Calculated properties

DD-RSH-CAM with spin-orbit coupling predicts that ZnC2O4 [P21/c] has a theoretical VBM–CBM gap of 7.63 eV.
r²SCAN+rVV10 predicts that a cubic Au(110)/hexagonal MnSb(10$\bar{1}$0) stack has a work of separation W$_{sep}$ of 1.86 J m-2, a shortest nearest-neighbor distance across the interface of 2.70 Å and a work function difference (Au minus MnSb) of 0.401 eV.
r²SCAN with HSE06 band edges gives Ir on InAlAs$_{2}$(110) (remark: this method failed a lab check: a barrier's change between two contacts on one III–V crystal; this method failed a lab check: a barrier's change between two nitrides or other such compounds on Si or Ge) an electron injection barrier of 0.409 eV and a hole injection barrier of 0.951 eV.
r²SCAN+rVV10 gives a tetragonal MnIr(110)/monoclinic GdNbO$_{4}$(010) stack a shortest nearest-neighbor distance across the interface of 1.98 Å and an interfacial dipole shift of 0.962 eV.
r²SCAN+rVV10 with HSE06 band edges gives cubic Cu$_{3}$NbSe$_{4}$(110) on top of cubic Co$_{3}$O$_{4}$(110) a valence-band edge of Cu$_{3}$NbSe$_{4}$ above that of Co$_{3}$O$_{4}$ of 1.18 eV and a conduction-band edge of Cu$_{3}$NbSe$_{4}$ above that of Co$_{3}$O$_{4}$ of 0.123 eV.
r²SCAN+rVV10 with HSE06 band edges predicts that cubic NaI(100) on top of orthorhombic Ag$_{2}$GeO$_{3}$(001) has a valence-band edge of NaI above that of Ag$_{2}$GeO$_{3}$ of -0.726 eV and a conduction-band edge of NaI above that of Ag$_{2}$GeO$_{3}$ of 2.50 eV.
r²SCAN predicts that FeGa on a-HfO$_{2}$ (remark: a learned potential made the glass) has a work function of the metal surface exposed by separating the interface of 4.45 eV and an unrelaxed W$_{sep}$ of 0.935 J m-2.
r²SCAN+rVV10 with HSE06 band edges gives P42/ncm AuI(001) on P3121 BaZnO2(01-12) a valence-band edge of AuI above that of BaZnO$_{2}$ of 1.13 eV and a conduction-band edge of AuI above that of BaZnO$_{2}$ of -0.752 eV.
r²SCAN+rVV10 predicts that a tetragonal AuBr(001)/tetragonal Rb$_{2}$HgO$_{2}$(001) stack has a work of separation W$_{sep}$ of 0.375 J m-2, a shortest nearest-neighbor distance across the interface of 2.85 Å and an interfacial dipole shift of 1.28 eV.
HSE06 with spin–orbit coupling gives a Si/Ge$_{0.40625}$Si$_{0.59375}$ heterostructure, pseudomorphic on Si(110) a conduction-band edge of Ge0.40625Si0.59375 above that of Si of 0.0953 eV, a valence-band edge of Si above that of Ge0.40625Si0.59375 of -0.445 eV, a theoretical E$_{g}$(Si) of 1.12 eV and a theoretical E$_{g}$(Ge0.40625Si0.59375) of 0.772 eV.
an estimate of the branch point (r²SCAN) predicts that monoclinic Mg$_{2}$Ge$_{2}$AsP$_{3}$ [#5] has a charge neutrality level (CNL) measured from the top of the valence band of 0.52 eV.
r²SCAN+rVV10 with HSE06 band edges gives monoclinic Ga$_{2}$Se$_{3}$(010) on top of cubic Si(111), lattice match 4 a valence-band edge of Ga$_{2}$Se$_{3}$ above that of Si of -0.301 eV and a conduction-band edge of Ga$_{2}$Se$_{3}$ above that of Si of 0.639 eV.
r²SCAN+rVV10 gives a tetragonal BaTe$_{2}$(101)/monoclinic SrSiO$_{3}$(11$\bar{1}$) stack a work of separation W$_{sep}$ of 1.08 J m-2, a shortest nearest-neighbor distance across the interface of 2.57 Å and an interfacial dipole shift of -0.164 eV.
r²SCAN+rVV10 with HSE06 band edges gives trigonal La$_{2}$O$_{3}$(0001) on top of monoclinic BiVO$_{4}$(11$\bar{1}$) a valence-band edge of La$_{2}$O$_{3}$ above that of BiVO$_{4}$ of -0.0611 eV and a conduction-band edge of La$_{2}$O$_{3}$ above that of BiVO$_{4}$ of 2.07 eV.
r²SCAN predicts that FeNi on amorphous Al2O3 (remark: a learned potential made the glass) has a work function of the metal surface exposed by separating the interface of 4.31 eV and an unrelaxed W$_{sep}$ of 1.49 J m-2.
r²SCAN+rVV10 predicts that Im-3m Mo(100) on P-6m2 WC(10-10) has a work of separation W$_{sep}$ of 5.35 J m-2, a shortest nearest-neighbor distance across the interface of 2.03 Å and a work function difference (Mo minus WC) of -1.61 eV.
r²SCAN+rVV10 predicts that a cubic NdSe(100)/cubic PbTiO$_{3}$(100) stack has a shortest nearest-neighbor distance across the interface of 2.32 Å and an interfacial dipole shift of -1.15 eV.
r²SCAN+rVV10 predicts that the NbOsTe$_{4}$ homobilayer has a normal stiffness of 57.7 GPa/nm, a k$_{s}$ of 25.0 GPa/nm and an interlayer distance between facing atomic planes of 2.56 Å.
r²SCAN+rVV10 with HSE06 band edges predicts that tetragonal TbPO$_{4}$(110) on top of hexagonal ZnO(11$\bar{2}$0) (remark: 4f levels left out) has a valence-band edge of TbPO$_{4}$ above that of ZnO of -1.50 eV and a conduction-band edge of TbPO$_{4}$ above that of ZnO of 3.89 eV.
dielectric-dependent PBE0 predicts that amorphous Ta0.7La0.3O1.34N0.57 on 4H-SiC (remark: a learned potential made the glass) has a theoretical band gap of the dielectric of 4.03 eV.
r²SCAN+rVV10 gives a hexagonal LaGa$_{2}$(10$\bar{1}$1)/hexagonal CuAlO$_{2}$(10$\bar{1}$0) stack a shortest nearest-neighbor distance across the interface of 2.32 Å and an interfacial dipole shift of -0.0579 eV.
r²SCAN+rVV10 gives R-3m KNdS2(10-14) on Pm-3m BaSnO3(110) a work of separation W$_{sep}$ of 0.842 J m-2, a shortest nearest-neighbor distance across the interface of 2.37 Å and an interfacial dipole shift of -0.0571 eV.
r²SCAN+rVV10 predicts that Fd-3m ZnGa2O4(111) on P-3m1 Mg3Nb6O11(0001) has a work of separation W$_{sep}$ of 3.80 J m-2, a shortest nearest-neighbor distance across the interface of 1.93 Å and an interfacial dipole shift of 0.152 eV.
r²SCAN+rVV10 predicts that an orthorhombic Nd$_{2}$S$_{3}$(101)/cubic Rb$_{2}$Se(110) stack has a work of separation W$_{sep}$ of 0.639 J m-2, a shortest nearest-neighbor distance across the interface of 2.92 Å and an interfacial dipole shift of 0.640 eV.